Calculated properties

| compound | space group | case | functional | remark | result |
|---|---|---|---|---|---|
| Sn2Pb3Ge5 | I-4m2 | - | PBEsol | - | electronic DOS in a window of about ±0.2 eV centered on the Fermi energy 0.138 states/eV per atom |
| orthorhombic ZrTiVSi3 | Amm2, no. 38 | - | MS2 | - | electronic DOS in a window of about ±0.2 eV centered on the Fermi energy 0.411 states/eV per atom |
| tetragonal IrPd2NiGe2 | P-4m2, no. 115 | +2.4% uniaxial strain along [100] | PBEsol | - | electronic DOS in a window of about ±0.2 eV centered on the Fermi energy 0.373 states/eV per atom; strain-induced change in total energy 2.478 meV per atom; uniaxial stress σ (positive in tension) 2.504 GPa |
| MoCoSi | P-62m | -0.75% uniaxial strain along [11-20] | LDA | - | electronic DOS in a window of about ±0.2 eV centered on the Fermi energy 1.168 states/eV per atom |
| gamma-TiAl | P4/mmm | - | PBEsol | - | electronic DOS in a window of about ±0.2 eV centered on the Fermi energy 0.890 states/eV per atom; mean carrier speed at the Fermi energy 3.754 10⁵ m/s |
| cubic perovskite SrNbO3 | Pm-3m | - | r2SCAN | doubtful | electronic DOS in a window of about ±0.2 eV centered on the Fermi energy 0.243 states/eV per atom |
| NbSi4C3Ge2 | P3m1 | - | LDA | - | electronic DOS in a window of about ±0.2 eV centered on the Fermi energy 0.383 states/eV per atom |
| tetragonal SnGeN2 | I-42d, no. 122 | - | rSCAN | doubtful | electronic DOS in a window of about ±0.2 eV centered on the Fermi energy 0.024 states/eV per atom |
| orthorhombic Au3Cu3Sn2 | Amm2, no. 38 | +1.5% shear strain between [010] and [100] | PBEsol | - | electronic DOS in a window of about ±0.2 eV centered on the Fermi energy 0.272 states/eV per atom; strain-induced change in total energy 0.433 meV per atom; τ_shear 0.525 GPa |
| Cd3In2Ge3C2 | P-6m2 | at 3 GPa | MS2 | - | electronic DOS in a window of about ±0.2 eV centered on the Fermi energy 0.396 states/eV per atom |
| orthorhombic FeNiB2 | Amm2, no. 38 | +1.5% shear strain between [001] and [010] | r2SCAN | - | electronic DOS in a window of about ±0.2 eV centered on the Fermi energy 0.264 states/eV per atom; mean carrier speed at the Fermi energy 4.656 10⁵ m/s; spin polarisation near the Fermi level 17.92 %; largest atomic spin magnetic moment 1.525 Bohr magnetons |
| PtSeS | P-3m1 | - | r2SCAN | doubtful | electronic DOS in a window of about ±0.2 eV centered on the Fermi energy 0.117 states/eV per atom |